Calculated properties

[HISS] IrRb4O4 (I4/m), (1 0 0) slab, slab thickness = 4.1 Å (remark: not the ground state): electron affinity = 1.11 eV
[TM] SnCuAu2 (R3m) (remark: doubtful: it includes the strain energy of another functional's geometry): formation energy = 0.00 eV per atom